Computed values

compound; case; functional; remark; result
HfO2(-111) (monoclinic, fluorinated, 18.3 F/nm²); recoil ejection of HfF5 from the surface, HfF5 kicked as a unit along the outward surface normal, shared ligands included, bound by 3 Hf-O and 7 F-Hf bonds, Hf 1.78 Å below the topmost atom, 1.31 nm² supercell, T = 0 K; r²SCAN; not checked against measurements; unrelaxed removal energy of neutral HfF5 (all atoms fixed) 19.29 eV
hydroxylated anatase TiO2(001), with 4.7 terminal OH per nm²; recoil ejection of OH from the surface, recoil group: whole OH, direction: outward normal, surface attachment: 1 O-Ti bond, depth of group's O below highest atom: 0.75 Å, cell: 1.28 nm², temperature: 0 K; r²SCAN; not checked against measurements; unrelaxed removal energy of neutral OH (all atoms fixed) 5.19 eV
bare p(2×2) buckled-dimer (100) surface of silicon modified by adding 1.7 HCl per square nanometer; recoil ejection of H from the surface, H bonded to 1 surface Si atom and 0.51 Å lower than the highest atom, initial velocity along the outward normal, 1.18 nm² supercell, T = 0 K; PBEsol on r2SCAN geometries; the same calculation in r2SCAN missed its lab check on differences between elements' cohesive energies; energy to remove a neutral H atom to infinity without relaxation 3.50 eV
2×1 reconstructed Si0.5Ge0.5(100) surface, each dimer atom bearing one H, with Cl substituted for H at a density of 4.9 per square nanometre; recoil ejection of GeCl from the surface, Ge at z_top − 2.06 Å (z_top = highest atom), GeCl kicked as one unit along the outward normal, bonded to the surface via 2 Ge-Ge and 1 Ge-Si, A = 1.22 nm², T = 0 K; RPBE on r2SCAN geometries; not checked against measurements; unrelaxed removal energy of neutral GeCl (all atoms fixed) 4.08 eV